At the PBEsol level, P substituting for Al at the Σ5 (210)[001] symmetric tilt grain boundary in CsCl-type RuAl (one solute atom per 1.19 nm²) (remark: not checked against measurements) shows a Rice-Wang ΔW$_{sep}$ per solute, most favorable free-surface site on either side of the fracture (< 0 embrittling) of 0.32 eV.